DFT results

a cubic SrO(100)/spinel MgIn₂S₄(100) junction was studied in r2SCAN+rVV10, where its W_sep equals 0.588 J/m², its shortest nearest-neighbor distance across the interface equals 2.11 angstrom and its interface dipole equals -2.60 eV.
a trigonal BaSb₂O₆(101̄1)/tetragonal ZrO₂(001) junction was studied in r2SCAN+rVV10, where its W_sep equals 1.83 J/m², its shortest nearest-neighbor distance across the interface equals 1.95 angstrom and its interface dipole equals -0.734 eV.